Computed values

thermal Rh ALD on Rh(111) with [Rh(hfac)(CO)2] as precursor and Al(CH3)3 as co-reactant, doses: 10 Pa for 2 s then 100 Pa for 10 s, with 5 s purges, hfac: hexafluoroacetylacetonate
functional: a mean-field microkinetic model on r2SCAN+rVV10//rev-vdW-DF2 (worse than guessing on published processes)
remark: this model missed its lab check; the model has no sink for the precursor's carbon, so any that stays limits growth; saturation is unsure, as dense layers rebuild the surface; the slab's lower magnetic state isn't used; the cycles deposit an excess of the co-reactant's metal, with solid AlF3 favoured; the co-reactant alone keeps depositing its own metal
net growth per cycle of rhodium at a deposition temperature of 400 °C: 0.00 atoms/nm²

aluminum nitride (AlN) (space group No. 186), nitrogen recoil atom, wurtzite-type, 192-atom supercell at 0 K, recoil atom 4-fold coordinated by Al, launched along [0.11 0.08 -0.19 -1], 10° from head-on with a bonding partner, Al atom 1.9 Å along the launch line and 0.3 Å off it
functional: r2SCAN molecular dynamics
remark: not checked against measurements; from the kinematics of one head-on collision with a free atom
minimum incident Xe ion energy to transfer the threshold displacement energy (any surviving defect): 141 eV
knock-on threshold E_th (incident electron energy, any stable defect): 252 keV

an adatom of Na on free-standing monolayer 1T-PtSe2
functional: dielectric-dependent range-separated hybrid r2SCAN
remark: depends on the cell's size; a charge is only barely stable; such values missed their lab check
transition level ε(0/-) measured from the VBM: 2.38 eV
transition level ε(0/-) measured down from the CBM: 0.09 eV
ε(0/-1) − E_vac: -4.06 eV

cadmium-doped HfO2 in the polar Pca2_1 phase, Cd on 6.25% of cation sites with compensating V_O on 3.12% of O sites, zero stress, single Hf30Cd2O62 SQS, single domain, axis 1 ∥ long axis, axis 3 ∥ P (fluorite reference)
functional: HSE
remark: not checked against measurements
C44: 87 GPa
C55: 77 GPa
C66: 112 GPa

clean Ru(0001), NH3 adsorbed on a full inhibitor layer of acetic acid (bound by AcOH → C2H3O2* + ½ H2; 7.6 per nm²), 10 Pa gas pressure, 1.57 nm² cell
functional: transition-state theory on optB88-vdW//r2SCAN+rVV10
remark: r2SCAN+rVV10 missed its lab check on layers' densities and losses; includes a rearrangement of the surface
log10(equilibrium coverage) of the molecularly adsorbed species at 250 °C, as a fraction of sites and with reactions neglected: -11.0

zinc-blende boron nitride, point defect C_B, BTE-RTA, T = 300 K, q = +1, n_def = 1e20 cm⁻³, carrier-phonon scattering not included
functional: PBEsol (partly with r2SCAN force constants) + T-matrix and Boltzmann transport
remark: the same calculation in r2SCAN missed its lab check on dopants that give free carriers; the defect's scattering is probably a little low
frequency below which phonons carry 50% of the heat: 10 THz
cutoff phonon mean free path for 50% accumulation of κ_lat: 320 nm

2H-WSe2 (space group P63/mmc), Au on W's site
functional: r2SCAN+rVV10
remark: this charge state isn't settled
QTAIM charge of the Au atom with the defect in the -1 charge state: 0.05 e
QTAIM charge of the Au atom with the defect in the -2 charge state: 0.04 e

Cu adsorbed on a freestanding phosphorene monolayer
functional: r2SCAN+rVV10
remark: such values missed their lab check
transition level ε(+/0) measured from the VBM: 0.50 eV
transition level ε(+/0) measured down from the CBM: 0.53 eV
ε(+1/0) − E_vac: -4.70 eV
transition level ε(0/-) measured from the VBM: 1.09 eV
transition level ε(0/-) measured down from the CBM: -0.06 eV
ε(0/-1) − E_vac: -4.11 eV

copper (Cu) (space group No. 225), freestanding 3.1 nm (111) film, conduction along [1-21] at 300 K, 15 atomic planes thick
functional: r²SCAN
remark: not checked against measurements
conductance per unit width in the ballistic limit (Fermi energy shifted by -0.2 eV): 42.7 G₀/nm
conductance per unit width in the ballistic limit (Fermi energy shifted by -0.1 eV): 43.0 G₀/nm
conductance per unit width in the ballistic limit (Fermi energy shifted by +0.1 eV): 43.6 G₀/nm
conductance per unit width in the ballistic limit (Fermi energy shifted by +0.2 eV): 43.6 G₀/nm

gaseous W2Cl8O2 in the saturated vapor over solid WOCl4, chain structure, space group I4, 1 formula unit per primitive cell
functional: rev-vdW-DF2
remark: this method missed its lab check on differences between like compounds; melting and decomposition are ignored; this functional's sublimation energies depend on the pseudopotentials
amount fraction at the temperature at which the equilibrium vapour pressure is 1 Torr: 7e-06

Co(cyclo[C(CHCH3)CHCHCHCH])* → Co* + cyclo[C(CHCH3)CHCHCHCH]* on Al/Co-terminated CoAl(110)
functional: RPBE//rev-vdW-DF2
remark: the program warned about an electronic state; the barrier may be far too high, as the path may not begin at the reactant's lowest pose
activation barrier relative to the adsorbed reactant: 1.03 eV

gaseous Rh(OH)2, name: dihydroxorhodium
functional: binary-encounter-Bethe (BEB) theory on Hartree-Fock orbitals with an ωB97M-V threshold
remark: not checked against measurements; Hartree-Fock's electronic state may differ from DFT's
ionization rate constant K_iz for Maxwellian electrons at T_e = 2 eV: 1.4e-16 m³/s
ionization rate constant K_iz for Maxwellian electrons at T_e = 3 eV: 1.2e-15 m³/s
ionization rate constant K_iz for Maxwellian electrons at T_e = 5 eV: 8.8e-15 m³/s
ionization rate constant K_iz for Maxwellian electrons at T_e = 10 eV: 5e-14 m³/s

IrCl3* + SiI3* → IrCl2* + SiClI3* on the Si-terminated IrSi(011) surface (b < a < c)
functional: rev-vdW-DF2
remark: this method puts whole depositions too far uphill; a bond is so stretched that an adsorbate may be little more than its pieces
reaction energy relative to isolated adsorbed species, without coadsorbate interactions: 0.84 eV

MgO (space group Fm-3m), cleavage on the (211) plane
functional: r²SCAN
remark: this method missed its lab check; leaves out plastic flow and lattice trapping
minimum Griffith mode-I fracture toughness over crack-front directions: 1.24 MPa m^0.5
ideally brittle (Griffith) mode I toughness, maximised over crack front orientation: 1.26 MPa m^0.5

an extra Al atom in amorphous Si4O5N2, charge +2, mean over cells' lowest sites
functional: r²SCAN
remark: this method missed its lab check; a learned potential made the glass; charge or spin leaves the guest in some cells
distance from Al to its nearest neighbor: 1.83 Å

amorphous SiO2 with 4.1 OH per nm², C atom (in C4H12N, which has no bond to the surface; bonded to N and 3 C) of reacted tBuNH2 (turned into C4H12N (with H from the slab, with no bond to the surface)), coverage 0.69 per nm²
functional: r2SCAN on r2SCAN+rVV10 geometries
remark: one small patch, and a learned potential made the glass; the surface is metastable, as it has a lower form; other products may be lower
C Bader charge (ground state): 0.30 e
C Bader charge (core-hole state, incl. hole charge): -0.74 e
change in adsorbate Bader electron population from the ground state to the core-hole state (overestimates electron transfer): 0.08